Calculated properties

KAuICl (space group R3m, No. 160) was studied in PBEsol, where its lowest optical phonon at the zone centre (negative if imaginary) equals 47.91 cm⁻¹, its mean electronic relative permittivity equals 2.687, its long-wavelength refractive index (mean over directions) equals 1.639 and its birefringence (extraordinary less ordinary index) equals 0.324.

Within PET-OMat-S (machine-learned potential), intermetallic W₄Ni₃ (space group P6/mmm, No. 191) is found to have a lowest optical phonon at the zone centre (negative if imaginary) of 37.85 cm⁻¹.

sodium lithium cadmium oxide (NaLiCdO₂) (space group P3m1, No. 156) ((112̄0) in-plane biaxial strain of +3%, no out-of-plane cell relaxation) was studied in r2SCAN+D4, where its lowest optical phonon at the zone centre (negative if imaginary) equals 113.6 cm⁻¹, its mean electronic relative permittivity equals 3.903 and its long-wavelength refractive index (mean over directions) equals 1.976.

NaLaHfO4 (space group P4/nmm) was studied in PET-OMat-S (machine-learned potential), where its lowest optical phonon at the zone centre (negative if imaginary) equals -61.47 cm⁻¹.

barium yttrium copper selenide (BaYCuSe₃) (space group Cmcm, No. 63) ((001) plane strained biaxially by -1%) was studied in PBEsol, where its lowest optical phonon at the zone centre (negative if imaginary) equals 47.96 cm⁻¹.

Within r2SCAN, intermetallic RuIr₇ (space group Fm3̄m, No. 225) is found to have a lowest optical phonon at the zone centre (negative if imaginary) of 109.0 cm⁻¹.

intermetallic BaLaPt₄ (space group F4̄3m, No. 216) was studied in PBEsol, where its lowest optical phonon at the zone centre (negative if imaginary) equals 71.47 cm⁻¹, its electron-phonon coupling constant λ equals 0.659 and its electrons' mean free path at 300 K equals 4.185 nm.

Within PET-OMAD-S (machine-learned potential), magnesium copper phosphide (MgCuP) (space group P4/nmm, No. 129) is found to have a lowest optical phonon at the zone centre (negative if imaginary) of 116.6 cm⁻¹.

Within r2SCAN+D3(BJ), β-gallium(II) sulfide (sheared by +1.12% between the [11̄00] and [112̄0] axes) is found to have a lowest optical phonon at the zone centre (negative if imaginary) of 21.59 cm⁻¹.

Within PBEsol, intermetallic MgHfRhGa (space group F4̄3m, No. 216) is found to have a lowest optical phonon at the zone centre (negative if imaginary) of 103.3 cm⁻¹.

Within PBEsol, ScInAlN3 (space group P3m1) is found to have a lowest optical phonon at the zone centre (negative if imaginary) of 131.9 cm⁻¹, a mean electronic relative permittivity of 8.224, a mean lattice thermal conductivity at 300 K of 9.389 W/(m K), a lattice thermal conductivity across the c axis at 300 K of 10.05 W/(m K), a lattice thermal conductivity along the c axis at 300 K of 8.056 W/(m K) and a mean lattice thermal conductivity at 300 K with a single isotope of each element of 9.395 W/(m K).

Ga2AlN3 (space group I-4m2) (at 5 GPa) was studied in r2SCAN, where its lowest optical phonon at the zone centre (negative if imaginary) equals 187.5 cm⁻¹, its mean lattice thermal conductivity at 300 K equals 143.2 W/(m K), its lattice thermal conductivity across the c axis at 300 K equals 162.8 W/(m K) and its mean lattice thermal conductivity at 300 K with a single isotope of each element equals 159.5 W/(m K).

Within MACE-MPA-0 (machine-learned potential), intermetallic BaSr₂Y (space group P4/mmm, No. 123) is found to have a lowest optical phonon at the zone centre (negative if imaginary) of 47.87 cm⁻¹.

A15 V₃Pt (+1.5% strain applied along the [110] axis) was studied in PBEsol, where its lowest optical phonon at the zone centre (negative if imaginary) equals 87.31 cm⁻¹.

ordered Mg₀.₂₅Zn₀.₇₅S₀.₂₅Se₀.₇₅ (space group P3m1, No. 156) was studied in PBEsol, where its lowest optical phonon at the zone centre (negative if imaginary) equals 37.66 cm⁻¹, its mean electronic relative permittivity equals 6.316, its long-wavelength refractive index (mean over directions) equals 2.513 and its birefringence (extraordinary less ordinary index) equals -0.012.

intermetallic TaVSn₂ (space group I4mm, No. 107) (at 3 gigapascals) was studied in PBEsol, where its lowest optical phonon at the zone centre (negative if imaginary) equals 69.98 cm⁻¹.